Calculated properties

r2SCAN+rVV10 gives MnAlSb2O6 (P-1) a calculated Eg^dir of 1.18 eV.